Computed values

r²SCAN+D4 run on ScBr (scandium monobromide) (space group R3̄m) finished: ρ = 3.98 g/cc, E_hull (compound itself excluded from the hull) = 30 meV/atom, D(E_F) = 0.56 per eV per atom
DFT (r2SCAN) run on SrPo (space group Fm-3m) finished: ρ = 6.12 g/cc, E_hull (compound itself excluded from the hull) = -371 meV/atom, cohesive energy E_c = 3.76 eV/atom; vs experiment: density = 6.3 g/cm³ (halite type)